| Crystal | Symmetry | System | Functional | Remark | Result |
|---|---|---|---|---|---|
| ordered Zr<sub>0.75</sub>Ti<sub>0.25</sub>N | R-3m | - | MACE-MPA-0 (machine-learned potential) | - | formation energy -1.7 eV per atom |
| Pt1 Te1 | R-3m | +2% biaxial strain in the (0001) plane | r2SCAN+rVV10 | - | density of states within about 0.2 eV of the Fermi level 0.460 states/eV per atom; mean Fermi velocity 8.516 10⁵ m/s |
| Al1 Ba1 Pt1 | P-6m2 | - | LAK | doubtful | mean Fermi velocity 3.858 10⁵ m/s |
| MgCd2HgTe4 | Cm | -1.2% uniaxial strain along [001] | WC | - | hole mass (harmonic mean over directions) 0.163 m_e; energy relative to the unstrained cell 0.519 meV/atom; uniaxial stress, positive in tension -0.397 GPa |